Calculated properties

Task: estimate the HSE06+D3(BJ) result for HfZr2S2TeSe3 (space group Cm).
Answer: computed energy band gap 0.61 eV

Task: estimate the N12 result for BaCu₂InS₄ (space group I4̄2m, #121).
Answer: density of states N(E) averaged over approximately EF ± 0.4 eV 0.344 states/eV per atom

Task: estimate the PBEsol result for neutral V_In in SrPdIn (space group P31m, #157) (supercell size: 27 atoms, reference: pure elements).
Answer: formation energy E_f 1.44 eV

Task: estimate the MACE-MPA-0 (machine-learned potential) result for ScCo2ZnGe2 (space group P-3m1).
Answer: cell volume per atom 14.7 Å³/atom

Task: estimate the OFR2 result for S substituting for N (site 2 of 3) in Hf3Zr4N7 (space group R3) (1 in 14) (remark: doubtful: it includes the strain energy of another functional's geometry).
Answer: ΔE_sub 2.59 eV

Q: What does HSE06 give for a (110) film of Cs₂LiFeCl₆ (thickness t ≈ 14 Å) (remark: not the ground state)?
A: The electron affinity is 5.01 eV.

Task: estimate the r²SCAN-L result for Al₂MoO₆(001) surface (space group P4₂/mnm, #136) (film 4.3 angstroms in thickness).
Answer: computed Eg^dir 2.160 eV

Task: estimate the r²SCAN+D3(BJ) result for neutral Vac_Pd in V₆RuPd (space group Pm3̄, #200) (supercell size: 32 atoms, reference: pure elements).
Answer: formation energy E_f 4.40 eV

Task: estimate the HSE06 result for Ag₂H₂F₅(100) surface (space group Immm, #71) (film 3.5 angstroms in thickness) (remark: doubtful: it includes the strain energy of another functional's geometry).
Answer: γ_surf 0.20 J/m2

Task: estimate the PBEsol result for TiAg₂ (space group P6/mmm, #191).
Answer: elastic stiffness c13 55.22 GPa, elastic stiffness c33 283.3 GPa, elastic stiffness c44 21.95 GPa, isotropic Poisson ratio (VRH) 0.352, longitudinal wave velocity of the polycrystalline aggregate 4.611 km/s and transverse wave speed cT in a polycrystalline solid 2.205 km/s

Q: What does HSE06 give for V₁₁Co(001) surface (space group Immm, #71) (film 18.4 angstroms in thickness) (remark: doubtful: it includes the strain energy of another functional's geometry)?
A: The γ_surf is 2.94 J/m2.

Q: What does PBEsol give for VSnS₄(110) surface (space group Imma, #74) (film 9.8 angstroms in thickness)?
A: The density of states N(E) averaged over approximately EF ± 0.2 eV is 0.337 states/eV per atom and the maximum spin magnetic moment on a single atom is 1.035 μB.

Q: What does PBEsol give for neutral V_Ir (4-fold site) in Y₄Ir₇Ge₆ (space group Im3̄m, #229) (34-atom supercell)?
A: The density of states N(E) averaged over approximately EF ± 0.4 eV is 0.373 states/eV per atom.

Q: What does r²SCAN give for neutral V_Mg in MgIrRhAl (space group F4̄3m, #216) (32-atom supercell)?
A: The density of states N(E) averaged over approximately EF ± 0.4 eV is 0.391 states/eV per atom.

Task: estimate the r²SCAN+SOC result for ordered Zr₀.₅Ti₀.₅SeTe (space group P2/m, #10).
Answer: density of states N(E) averaged over approximately EF ± 0.2 eV 0.237 states/eV per atom

Q: What does HSE06 give for CoSn₈ (space group P6̄2m, #189) (remark: doubtful: it includes the strain energy of another functional's geometry)?
A: The ΔHf is 0.18 eV atom⁻¹.

Task: estimate the rVV10 result for Mo_Ga (site 2 of 2) in gamma-GaSe (space group R3m, #160) (1 in every 14 substituted).
Answer: net μ_spin per cell 1 μB and maximum spin magnetic moment on a single atom 0.706 μB

Task: estimate the r²SCAN result for the (110) surface of MgCdTe2 (space group Pmc21) (4.0 Å film).
Answer: VBM depth below vacuum 5.80 eV

Q: What does r²SCAN give for Ti₃AsSe₃(0001) surface (space group P6₃/m, #176) (film 5.3 angstroms in thickness)?
A: The γ_surf is 0.90 J/m2.

Task: estimate the HSEsol result for a neutral Mg vacancy in MgLaSb2 (space group P4/nmm) (32-atom cell).
Answer: density of states N(E) averaged over approximately EF ± 0.4 eV 0.296 states/eV per atom

Task: estimate the LDA result for NbAu₅ (space group P2/m, #10).
Answer: density of states N(E) averaged over approximately EF ± 0.4 eV 0.774 states/eV per atom

Q: What does r²SCAN give for Pt_Pd in Heusler TiPd₂In (1 in every 16 substituted)?
A: The density of states N(E) averaged over approximately EF ± 0.4 eV is 0.713 states/eV per atom.

Task: estimate the vdW-DF2 result for Si_S in Cu₂ZnSnS₄ (space group I4̄, #82) (1 in every 16 substituted).
Answer: computed HOMO-LUMO energy gap ΔEHL 0.000 eV

Task: estimate the r²SCAN+D3(BJ)-ATM+SOC result for ordered Sc₀.₄In₀.₆N(112̄0) surface (space group R3m, #160) (film 3.5 angstroms in thickness).
Answer: computed Eg^dir 1.611 eV

Task: estimate the r²SCAN result for NaO₂Cl(100) surface (space group C2/c, #15) (film 14.5 angstroms in thickness).
Answer: γ_surf 0.25 J/m2

Task: estimate the HSE12s result for C_N in W₂NCl₈ (space group P1̄, #2) (1 in every 4 substituted).
Answer: density of states N(E) averaged over approximately EF ± 0.4 eV 0.237 states/eV per atom

Task: estimate the HSE12 result for CsK₂Cl₃ (space group Immm, #71) (remark: doubtful).
Answer: hole effective mass mh* harmonically averaged over directions 1.478 m₀

Q: What does PBEsol give for a (100) film of BaMgAsF (about 11 Å thick (on the ordered crystal's own axes), with Sb for the outermost As)?
A: The VBM depth below vacuum is 3.47 eV.

Q: What does PBEsol give for Ti₆W₃Co₂Ni (space group Cmmm, #65)?
A: The longitudinal wave velocity of the polycrystalline aggregate is 5.332 km/s, the transverse wave speed cT in a polycrystalline solid is 2.574 km/s and the Debye temperature from elastic constants is 355.6 K.

Task: estimate the r²SCAN+D3(BJ) result for Na_Ca in KCaCl₃ (space group Cmcm, #63) (1 in every 6 substituted).
Answer: computed width of the largest electronic gap close to EF 5.921 eV and computed HOMO-LUMO energy gap ΔEHL 0.000 eV

Q: What does BLYP give for a (11-20) film of BaAg2Al (about 11 Å thick (on the ordered crystal's own axes), with Cu for the outermost Ag)?
A: The workfunction is 2.32 eV.

Task: estimate the HSE06 result for CdHg₆SeTeS₅ (space group Cm, #8).
Answer: computed energy band gap 0.00 eV